DFT results

crystal  symmetry  system  functional  remark  result
Zn₂Hg₃CdSe₆  Cm, no. 8  -  PBEsol  -  ΔH_f -0.39 eV atom⁻¹
Al₂Ru₃Ta  Cmmm, no. 65  -  HSE06  -  ΔH_f -0.93 eV atom⁻¹
K₄SSe  C2/m, no. 12  in the Tl₄SSe lattice  rVV10  -  calculated min. direct gap 0.837 eV
Ba₃SrS₄  R3̄m, no. 166  -  HSE06  -  calculated energy gap 3.15 eV
GaInSe₂  Cm, no. 8  -  LDA  -  ΔH_f -0.46 eV atom⁻¹
K3P  P63/mmc  +3.6% biaxial strain in the (0001) plane  r2SCAN  -  calculated min. direct gap 0.544 eV
Ga₂Zr₃Nb  Fmm2, no. 42  -  MACE-MPA-0 (machine-learned potential)  -  wavenumber of the lowest-lying optical phonon at the Brillouin zone centre (negative if imaginary) 62.33 cm⁻¹
CdSr₂Br₆  P3̄1m, no. 162  at 1.5 GPa  rev-vdW-DF2  without LO-TO splitting  highest-frequency Γ mode without LO–TO splitting 165 cm⁻¹
Al₅Cu₄Ru  P4/mmm, no. 123  -  r²SCAN+rVV10  -  ΔH_f -0.34 eV atom⁻¹
Sr₂SeI₂  P3̄m1, no. 164  in the Sr₂TeI₂ lattice  r²SCAN+D3(BJ)  without LO-TO splitting  highest-frequency Γ mode without LO–TO splitting 153 cm⁻¹
RuMo₂  P3̄m1, no. 164  -  r2SCAN  -  ΔH_f 0.19 eV atom⁻¹
Sc3PtO  Pm-3m  -  PBEsol  -  isotropically averaged Drude plasma energy 3.982 eV; direction-averaged ρλ 9.480 10⁻¹⁶ Ω m²; isotropic Poisson ratio (VRH) 0.335; isotropic aggregate V_P 5.345 km s⁻¹; v_t (polycrystal) 2.665 km s⁻¹; θ_D from the mean sound velocity 355.9 K
BaSiN2  I-42d  +2.4% biaxial strain in the (110) plane  r2SCAN  -  wavenumber of the lowest-lying optical phonon at the Brillouin zone centre (negative if imaginary) 44.57 cm⁻¹; direction-averaged optical dielectric constant 5.622; polarization-averaged long-wavelength refractive index 2.371
NiZnP  I4/mmm, no. 139  -  r2SCAN  -  mass per unit volume 6.599 g/cm³; average nearest-neighbor distance ⟨d_NN⟩ 2.350 Å; unit-cell edge length a 3.813 Å; lattice parameter c 10.73 Å; average distance from the Zn site to its 9 nearest neighbors 2.585 Å
Fe₂Sr₂OSe₂F₂  I4/mmm, no. 139  at 12 GPa  PBEsol+SOC  -  net spin moment 0.74 μB per atom
Mo₂AgLaO₈  I4̄, no. 82  +3% (001) biaxial strain  SevenNet-l3i5 (machine-learned potential)  -  strain energy 7.654 meV/atom; mean biaxial stress (tension positive) 2.604 GPa